DFT results

1T-SnSe2 [P-3m1], (0001) in-plane biaxial strain of -1% by PET-OMat-S+D3(BJ) (machine-learned potential) (remark: without LO-TO splitting) -> highest Γ-point phonon frequency 251 cm-1
Al8 Cu1 Ni1 Ti2 [P4/mmm] by EAM (force field) (remark: without LO-TO splitting) -> highest Γ-point phonon frequency 333 cm-1
Al2 Na2 S1 Se3 [P3m1] by PET-OMAD-S+D3(BJ) (machine-learned potential) (remark: without LO-TO splitting) -> highest Γ-point phonon frequency 616 cm-1
δ′-LiAl3 by rev-vdW-DF2 (remark: without LO-TO splitting) -> highest Γ-point phonon frequency 362 cm-1